Calculations on an O atom (bonded to 2 In, 1 Ga and 1 Zn; 3.34 Å from the defect) at an O vacancy (charge +2; the missing O was bonded to 1 In, 2 Ga and 1 Zn; nearest metals Ga at 2.1 Å, In at 2.2 Å, Ga at 2.3 Å, Zn at 2.4 Å and Ga at 3.6 Å) in amorphous InGaZnO$_{4}$ quenched at 270 K/ps with HSE06 on r2SCAN geometries (remark: such values missed their lab check; a learned potential made the glass) yield a quadrupole coupling C_Q of ¹⁷O of 3.50 MHz.
Calculations on an O atom (bonded to 1 In and 3 Zn; 3.21 Å from the defect) at an O vacancy (charge 0; the missing O was bonded to 1 In, 1 Ga and 2 Zn; nearest metals Ga at 1.7 Å, In at 1.9 Å, Zn at 2.0 Å, Zn at 2.6 Å and Ga at 2.8 Å) in amorphous In-Ga-Zn-O (In:Ga:Zn = 2:1:3) with r2SCAN (remark: such values missed their lab check; a learned potential made the glass; it may ionize in a larger cell) yield a quadrupole coupling C_Q of ¹⁷O of -3.28 MHz and a field-gradient asymmetry η of 0.76.
Calculations on an O atom (bonded to 2 In, 1 Ga and 1 Zn at 1.90 to 2.20 Å) in amorphous In-Ga-Zn oxide (In:Ga:Zn = 3:2:1) (defect-free, quenched sample 2) with LAK on r2SCAN geometries (remark: such values missed their lab check; a learned potential made the glass) yield a quadrupole coupling C_Q of ¹⁷O of 1.46 MHz.
Calculations on an O atom (bonded to 2 In and 2 Ga at 1.85 to 2.34 Å) in amorphous In-Ga-O with In:Ga = 1:1 (defect-free, quenched sample 2) with r2SCAN with semicore states (remark: such values missed their lab check; a learned potential made the glass) yield a quadrupole coupling C_Q of ¹⁷O of 4.01 MHz.
With LAK on r2SCAN geometries, we obtain for an O atom (bonded to 1 Ga and 3 Zn; 3.78 Å from the defect) at interstitial H (charge -1; as a hydroxyl; nearest metals Zn at 2.5 Å, Zn at 2.5 Å, Zn at 2.5 Å, Zn at 2.6 Å and Zn at 3.1 Å) in amorphous In-Ga-Zn-O (In:Ga:Zn = 1:1:4) (remark: such values missed their lab check; a learned potential made the glass; metals trap two of the electrons, and in HSE06 such forms are almost never as stable as charge +1) a quadrupole coupling C_Q of ¹⁷O of 2.28 MHz.
Calculations on an O atom (bonded to 1 In and 3 Zn at 1.92 to 2.31 Å) in amorphous In-Ga-Zn-O (In:Ga:Zn = 4:2:3) (defect-free, quenched sample 1) with r2SCAN with semicore states (remark: such values missed their lab check; a learned potential made the glass) yield a quadrupole coupling C_Q of ¹⁷O of -1.72 MHz.
Calculations on an O atom (bonded to 2 Ga and 1 Zn at 1.84 to 2.09 Å) in amorphous Ga-Zn-O with Ga:Zn = 5:1 (defect-free, quenched sample 1) with HSE06 on r2SCAN geometries (remark: such values missed their lab check; a learned potential made the glass) yield a quadrupole coupling C_Q of ¹⁷O of 5.83 MHz.
With r2SCAN, we obtain for an O atom (bonded to 4 Zn; 3.10 Å from the defect) at an O vacancy holding one H (charge -1; as H on metal; the missing O was bonded to 2 Ga and 1 Zn; nearest metals Ga at 1.7 Å, Zn at 1.8 Å, Ga at 2.5 Å, Zn at 3.1 Å and Zn at 3.3 Å) in amorphous Ga-Zn-O with Ga:Zn = 1:5 (remark: such values missed their lab check; a learned potential made the glass; metals trap two of the electrons, and in HSE06 such forms are almost never as stable as charge +1) a quadrupole coupling C_Q of ¹⁷O of -3.05 MHz and a field-gradient asymmetry η of 0.10.
Calculations on an O atom (bonded to 1 Ga and 2 Zn; to 1 In, 1 Ga and 2 Zn without the defect; 2.96 Å from the defect) at interstitial H (charge -1; as H on metal; nearest metals Zn at 1.6 Å, Zn at 1.7 Å, Zn at 2.9 Å, In at 2.9 Å and Ga at 3.0 Å) in amorphous In-Ga-Zn-O (In:Ga:Zn = 5:1:3) with LAK on r2SCAN geometries (remark: such values missed their lab check; a learned potential made the glass; usually not the lowest form at this charge) yield a quadrupole coupling C_Q of ¹⁷O of -2.10 MHz.
With r2SCAN, we obtain for an O atom (bonded to 4 Zn; 3.55 Å from the defect) at an O vacancy holding one H (charge +1; as H on metal; the missing O was bonded to 1 In and 3 Zn; nearest metals Zn at 1.9 Å, Zn at 2.0 Å, In at 2.3 Å, Zn at 2.4 Å and Zn at 3.1 Å) in amorphous In-Zn-O with In:Zn = 1:3 (remark: such values missed their lab check; a learned potential made the glass) a quadrupole coupling C_Q of ¹⁷O of 0.95 MHz and a field-gradient asymmetry η of 0.50.
With HSE06 on r2SCAN geometries, we obtain for an O atom (bonded to 3 Ga; 3.39 Å from the defect) (the lower in coupling of 2 such) at an O vacancy (charge 0; the missing O was bonded to 3 Ga; nearest metals Ga at 1.7 Å, Ga at 1.9 Å, Ga at 3.1 Å, Ga at 3.2 Å and Ga at 3.7 Å) in Ga$_{2}$O$_{3}$ (amorphous) (remark: such values missed their lab check; a learned potential made the glass; includes a lasting rearrangement of the glass) a quadrupole coupling C_Q of ¹⁷O of 5.07 MHz.
With HSE06 on r2SCAN geometries, we obtain for an O atom (bonded to 2 Ga and 1 Zn at 1.82 to 2.05 Å) in amorphous In-Ga-Zn-O (In:Ga:Zn = 1:2:1) (defect-free, quenched sample 3) (remark: such values missed their lab check; a learned potential made the glass) a quadrupole coupling C_Q of ¹⁷O of 5.02 MHz.
With HSE06 on r2SCAN geometries, we obtain for an O atom (bonded to 2 In, 1 Ga and 1 Zn at 1.92 to 2.37 Å) in amorphous In-Ga-Zn oxide (In:Ga:Zn = 2:2:1) (defect-free, quenched sample 7) (remark: such values missed their lab check; a learned potential made the glass) a quadrupole coupling C_Q of ¹⁷O of 3.71 MHz.
Calculations on an O atom (bonded to 1 In, 2 Ga and 1 Zn; 3.14 Å from the defect) at an O vacancy (charge +2; the missing O was bonded to 2 In and 1 Ga; nearest metals Ga at 2.4 Å, In at 2.6 Å, Ga at 3.2 Å, In at 3.3 Å and Zn at 3.4 Å) in amorphous In-Ga-Zn-O (In:Ga:Zn = 3:1:2) with HSE06 on r2SCAN geometries (remark: such values missed their lab check; a learned potential made the glass) yield a quadrupole coupling C_Q of ¹⁷O of -2.56 MHz.
With LAK on r2SCAN geometries, we obtain for an O atom (bonded to 4 In; 3.59 Å from the defect) at interstitial H (charge -1; as a hydroxyl; nearest metals In at 2.7 Å, In at 2.7 Å, In at 2.7 Å, In at 2.8 Å and In at 2.9 Å) in amorphous In-Ga oxide (In:Ga = 3:1) (remark: such values missed their lab check; a learned potential made the glass; it may ionize in a larger cell; metals trap two of the electrons, and in HSE06 such forms are almost never as stable as charge +1) a quadrupole coupling C_Q of ¹⁷O of 4.24 MHz.
With r2SCAN, we obtain for an O atom (bonded to 2 In and 1 Zn; to 2 In and 2 Zn without the defect; 3.46 Å from the defect) at an O vacancy holding one H (charge +1; as H on metal; the missing O was bonded to 1 In and 2 Zn; nearest metals Zn at 1.9 Å, In at 2.0 Å, Zn at 2.0 Å, In at 3.2 Å and Zn at 3.3 Å) in amorphous In-Zn-O with In:Zn = 1:2 (remark: such values missed their lab check; a learned potential made the glass) a quadrupole coupling C_Q of ¹⁷O of 5.46 MHz and a field-gradient asymmetry η of 0.88.
Calculations on an O atom (bonded to 3 In and 1 Ga; to 2 In and 1 Ga without the defect; 2.80 Å from the defect) at an O vacancy holding two H (charge 0; as two H on metals; the missing O was bonded to 3 In and 1 Ga; nearest metals Ga at 1.9 Å, In at 2.2 Å, In at 2.3 Å, In at 2.5 Å and In at 3.4 Å) in amorphous In-Ga oxide (In:Ga = 2:1) with HSE06 on r2SCAN geometries (remark: such values missed their lab check; a learned potential made the glass) yield a quadrupole coupling C_Q of ¹⁷O of 4.42 MHz.
With r2SCAN, we obtain for an O atom (neighbours Ga at 1.86 Å (which has 4 O), Zn at 1.96 Å (4 O), In at 2.15 Å (5 O), Zn at 2.29 Å (4 O); 2.83 Å from the defect) at an O vacancy (charge +2; the missing O was bonded to 1 In, 1 Ga and 2 Zn; nearest metals In at 2.2 Å, Zn at 2.6 Å, Zn at 2.8 Å, Ga at 2.9 Å and Zn at 3.0 Å) in amorphous In-Ga-Zn-O (In:Ga:Zn = 5:1:6) (remark: such values missed their lab check; a learned potential made the glass; the structure isn't a minimum in HSE06) a quadrupole coupling C_Q of ¹⁷O of 4.56 MHz and a field-gradient asymmetry η of 0.74.
With r2SCAN, we obtain for an O atom (bonded to 3 In at 2.06 to 2.18 Å) in amorphous In-Ga-Zn-O (In:Ga:Zn = 4:1:1) (defect-free, quenched sample 1) (remark: such values missed their lab check; a learned potential made the glass) a quadrupole coupling C_Q of ¹⁷O of 5.74 MHz and a field-gradient asymmetry η of 0.50.
With r2SCAN, we obtain for an O atom (bonded to 3 In and 1 Zn; 2.26 Å from the defect) at interstitial H (charge -1; as a hydroxyl; nearest metals In at 2.4 Å, In at 2.7 Å, In at 2.7 Å, In at 2.7 Å and In at 2.8 Å) in amorphous In-Zn-O with In:Zn = 5:1 (remark: such values missed their lab check; a learned potential made the glass; it may ionize in a larger cell; metals trap two of the electrons, and in HSE06 such forms are almost never as stable as charge +1; the sign means little, as η is near 1) a quadrupole coupling C_Q of ¹⁷O of 1.94 MHz and a field-gradient asymmetry η of 0.99.
Calculations on an O atom (bonded to 2 Ga and 1 Zn; 3.43 Å from the defect) at an O vacancy holding one H (charge +1; as H on metal; the missing O was bonded to 1 Ga and 3 Zn; nearest metals Zn at 1.7 Å, Zn at 1.9 Å, Zn at 2.2 Å, Ga at 2.9 Å and Zn at 2.9 Å) in amorphous In-Ga-Zn-O (In:Ga:Zn = 1:3:6) with LAK on r2SCAN geometries (remark: such values missed their lab check; a learned potential made the glass) yield a quadrupole coupling C_Q of ¹⁷O of 4.17 MHz.
With HSE06 on r2SCAN geometries, we obtain for an O atom (bonded to 1 Ga and 2 Zn; 3.61 Å from the defect) at interstitial H (charge +1; as a hydroxyl; nearest metals Zn at 2.4 Å, Zn at 2.5 Å, Ga at 2.6 Å, Zn at 2.7 Å and In at 2.7 Å) in amorphous In-Ga-Zn-O (In:Ga:Zn = 1:3:2) (remark: such values missed their lab check; a learned potential made the glass) a quadrupole coupling C_Q of ¹⁷O of 5.64 MHz.
With HSE06 on r2SCAN geometries, we obtain for an O atom (bonded to 2 In, 1 Ga and 1 Zn; 2.89 Å from the defect) at interstitial H (charge -1; as H on metal; nearest metals Ga at 1.8 Å, In at 2.0 Å, Zn at 2.5 Å, In at 3.1 Å and Ga at 3.2 Å) in amorphous In-Ga-Zn-O (In:Ga:Zn = 2:1:1) (remark: such values missed their lab check; a learned potential made the glass; usually not the lowest form at this charge) a quadrupole coupling C_Q of ¹⁷O of -3.12 MHz.
With HSE06 on r2SCAN geometries, we obtain for an O atom (bonded to 3 In and 1 Zn; 3.96 Å from the defect) at an O vacancy (charge +2; the missing O was bonded to 1 Ga and 3 Zn; nearest metals Ga at 2.1 Å, Zn at 2.2 Å, Zn at 2.3 Å, Zn at 2.7 Å and Zn at 3.2 Å) in amorphous In-Ga-Zn oxide (In:Ga:Zn = 2:1:2) (remark: such values missed their lab check; a learned potential made the glass; includes a lasting rearrangement of the glass; the sign means little, as η is near 1) a quadrupole coupling C_Q of ¹⁷O of -2.06 MHz.
With r2SCAN, we obtain for an O atom (bonded to 2 In, 1 Ga and 1 Zn at 1.88 to 2.22 Å) in amorphous In-Ga-Zn oxide (In:Ga:Zn = 10:1:1) (defect-free, quenched sample 4) (remark: such values missed their lab check; a learned potential made the glass) a quadrupole coupling C_Q of ¹⁷O of -2.66 MHz and a field-gradient asymmetry η of 0.71.
With r2SCAN with semicore states, we obtain for an O atom (bonded to 1 In and 3 Zn at 1.90 to 2.24 Å) in amorphous In-Ga-Zn oxide (In:Ga:Zn = 1:1:2) (defect-free, quenched sample 4) (remark: such values missed their lab check; a learned potential made the glass) a quadrupole coupling C_Q of ¹⁷O of 3.27 MHz.
With r2SCAN, we obtain for an O atom (bonded to 1 In and 2 Ga; 2.79 Å from the defect) at an O vacancy holding two H (charge 0; as two H on metals; the missing O was bonded to 1 In and 3 Ga; nearest metals Ga at 2.1 Å, Ga at 2.1 Å, In at 2.3 Å, Ga at 2.8 Å and In at 3.5 Å) in amorphous In-Ga oxide (In:Ga = 1:5) (remark: such values missed their lab check; a learned potential made the glass) a quadrupole coupling C_Q of ¹⁷O of 5.59 MHz and a field-gradient asymmetry η of 0.25.
Calculations on an O atom (bonded to 2 Ga and 2 Zn; 2.93 Å from the defect) at interstitial H (charge +1; as a hydroxyl; nearest metals Ga at 2.4 Å, Ga at 2.7 Å, In at 2.7 Å, Zn at 2.8 Å and Ga at 2.9 Å) in amorphous In-Ga-Zn-O (In:Ga:Zn = 2:3:1) with HSE06 on r2SCAN geometries (remark: such values missed their lab check; a learned potential made the glass) yield a quadrupole coupling C_Q of ¹⁷O of -1.94 MHz.
Calculations on an O atom (bonded to 4 In at 2.09 to 2.48 Å) in amorphous In-Ga-Zn-O (In:Ga:Zn = 3:1:1) (defect-free, quenched sample 4) with LAK on r2SCAN geometries (remark: such values missed their lab check; a learned potential made the glass) yield a quadrupole coupling C_Q of ¹⁷O of -2.59 MHz.
With r2SCAN, we obtain for an O atom (bonded to 2 Ga and 1 Zn; to 2 Ga and 2 Zn without the defect; 2.34 Å from the defect) at an O vacancy holding two H (charge 0; as two H on metals; the missing O was bonded to 1 Ga and 3 Zn; nearest metals Zn at 1.6 Å, Ga at 1.9 Å, Zn at 1.9 Å, Zn at 3.0 Å and Zn at 3.2 Å) in amorphous Ga-Zn oxide (Ga:Zn = 1:2) (remark: such values missed their lab check; a learned potential made the glass; the sign means little, as η is near 1) a quadrupole coupling C_Q of ¹⁷O of 5.16 MHz and a field-gradient asymmetry η of 0.92.
Calculations on an O atom (bonded to 4 Zn; 2.62 Å from the defect) at an O vacancy (charge +2; the missing O was bonded to 4 Zn; nearest metals Zn at 1.9 Å, Zn at 2.0 Å, Zn at 2.1 Å, Zn at 2.5 Å and Zn at 2.9 Å) in amorphous In-Zn oxide (In:Zn = 1:5) with HSE06 on r2SCAN geometries (remark: such values missed their lab check; a learned potential made the glass) yield a quadrupole coupling C_Q of ¹⁷O of -1.97 MHz.